Computed values

We ran HSE06 hybrid DFT on a Lu substitutional on Hf (LuHf) in orthorhombic hafnium dioxide (HfO$_2$) in Pca2$_1$ (charge 0, spin 1/2, about C1 symmetry, nucleus: O with 3 Hf at 2.12 to 2.24 Å and 1 O at 2.34 Å, with the most spin) (remark: a lower, rearranged state exists; the defect's images may have set the spin's place; the electron may be partly the host's own) and found that its isotropic ¹⁷O hyperfine coupling a is -52.8 MHz, its axial ¹⁷O hyperfine coupling b (A∥ = a + 2b) is -82.9 MHz, its quadrupole coupling eQVzz/h of ¹⁷O is -8.01 MHz, its field-gradient asymmetry η is 0.07, its net spin on the atom (in its Voronoi cell) is 0.520 electrons and its net s spin on the atom (in its PAW sphere) is 0.010 electrons.
We ran DD-PBE0 on HSE06 geometries on Ti on Mg's site next to a vacancy of Mg in MgO in Fm-3m (charge -2, spin 1, about C2v symmetry, nucleus: O with 5 Mg at 2.02 to 2.11 Å and 1 Ti at 2.20 Å, 2.2 Å from the atom with the most spin, mean of 2 alike) and found that its isotropic ¹⁷O hyperfine coupling a is 0.98 MHz, its axial ¹⁷O hyperfine coupling b (A∥ = a + 2b) is 1.63 MHz, its quadrupole coupling eQVzz/h of ¹⁷O is -0.28 MHz and its net spin on the atom (in its Voronoi cell) is 0.055 electrons.
When a pair made of antisite O on the N sublattice and an Al substitutional on Si (ON–AlSi) in sinoite (disilicon dinitride oxide) (charge +1, spin 1/2, about C1 symmetry, nucleus: O with 2 Si at 1.60 to 1.64 Å, 2.65 Å from the atom with the most spin) is calculated with PBEsol on HSE06 geometries, the isotropic ¹⁷O hyperfine coupling a is -5.49 MHz, the axial ¹⁷O hyperfine coupling b (A∥ = a + 2b) is -4.65 MHz, the quadrupole coupling eQVzz/h of ¹⁷O is -4.61 MHz and the net spin on the atom (in its Voronoi cell) is 0.026 electrons.
We ran PBEsol on HSE06 geometries on a pair made of the O self-interstitial and an In substitutional on Ga (O$_{i}$–In$_{Ga}$) in β-gallia in C2/m (charge -1, spin 1/2, on the Ga site with 6 O at a mean 2.00 Å, about C1 symmetry, nucleus: O with 3 Ga at 1.80 to 1.97 Å, 4.54 Å from the atom with the most spin) (remark: this charge is never the stable one) and found that its isotropic ¹⁷O hyperfine coupling a is -10.6 MHz, its axial ¹⁷O hyperfine coupling b (A∥ = a + 2b) is -4.64 MHz, its quadrupole coupling eQVzz/h of ¹⁷O is 6.14 MHz and its net spin on the atom (in its Voronoi cell) is 0.027 electrons.
We ran r2SCAN on HSE06 geometries on a pair made of a Ta substitutional on Zr and a Sc substitutional on Zr (TaZr–ScZr) in monoclinic zirconium oxide in P2$_1$/c (charge +1, spin 1/2, about C1 symmetry, nucleus: O with 3 Zr at 2.05 to 2.20 Å, 2.71 Å from the atom with the most spin) (remark: in a test radical the isotropic part was over 25% off the all-electron value) and found that its isotropic ¹⁷O hyperfine coupling a is -13.5 MHz and its axial ¹⁷O hyperfine coupling b (A∥ = a + 2b) is -12.0 MHz.
We ran r2SCAN on HSE06 geometries on a pair made of a N substitutional on O and a Cl substitutional on O (NO–ClO) in α-aluminium oxide (charge +1, spin 1/2, about C1 symmetry, nucleus: O with 4 Al at 1.86 to 1.98 Å, 2.71 Å from the atom with the most spin) (remark: in a test radical the isotropic part was over 25% off the all-electron value) and found that its isotropic ¹⁷O hyperfine coupling a is -3.79 MHz and its axial ¹⁷O hyperfine coupling b (A∥ = a + 2b) is -3.25 MHz.
We ran HSE06 hybrid DFT on a pair made of a Na substitutional on Zn and an Ag substitutional on Zn (NaZn–AgZn) in zinc(II) oxide (ZnO) (charge 0, spin 1, about Cs symmetry, nucleus: O with 2 Zn at 1.95 Å, 1 Ag at 2.06 Å and 1 Na at 2.24 Å, 2.06 Å from the atom with the most spin) and found that its isotropic ¹⁷O hyperfine coupling a is -23.1 MHz, its axial ¹⁷O hyperfine coupling b (A∥ = a + 2b) is -32.6 MHz, its quadrupole coupling eQVzz/h of ¹⁷O is -8.50 MHz, its field-gradient asymmetry η is 0.64, its net spin on the atom (in its Voronoi cell) is 0.434 electrons and its net s spin on the atom (in its PAW sphere) is 0.009 electrons.
When a pair made of a Hf substitutional on Si and a Hf substitutional on Si (HfSi–HfSi) in alpha-quartz silicon dioxide in P3$_2$21 (charge -1, spin 1/2, about C1 symmetry, nucleus: O with 2 Si at 1.61 to 1.62 Å, 3.57 Å from the atom with the most spin) is calculated with PBEsol on HSE06 geometries, the isotropic ¹⁷O hyperfine coupling a is -21.0 MHz, the axial ¹⁷O hyperfine coupling b (A∥ = a + 2b) is -1.06 MHz, the quadrupole coupling eQVzz/h of ¹⁷O is -4.98 MHz and the net spin on the atom (in its Voronoi cell) is 0.033 electrons.